When an O atom (neighbours Zn at 1.89 Å (which has 4 O), In at 2.08 Å (6 O), In at 2.10 Å (5 O); 2.71 Å from the defect) at an O vacancy with one H 2.1 Å away (charge 0; as H on metal; the missing O was bonded to 2 In and 1 Zn; the metals nearest to the vacant site are In at 2.1 Å, In at 2.1 Å, Zn at 2.4 Å, Zn at 3.6 Å and Zn at 3.6 Å) in InGaZnO4 (amorphous, low density, 5.53 g/cm³) is calculated with LAK on r2SCAN geometries (remark: a learned potential made the glass; the structure isn't a minimum in HSE06; it may ionize in a larger cell; this form is never the stable one in HSE06), the net s spin on the atom (in its PAW sphere) is 0.004 electrons and the net p spin on the atom (in its PAW sphere) is 0.037 electrons.